We ran r²SCAN on a C dangling bond (backed by three Si, a C adatom over a second-layer C) near the interface of SiO2 on the polar faces of 4H-SiC (0.5 Å into the amorphous SiO2 from interface 1, the Si face, (0001), of 4H-SiC against SiO2, total charge 0, reaction: among the atoms of C• + H2O, a step that breaks Si-C and O-H and forms C-H) (remark: one path at one site in one model; the start is hardly a minimum; not checked against measurements) and found that its energy of the initial state with respect to the neutral dangling bond plus free H2O is -0.05 eV.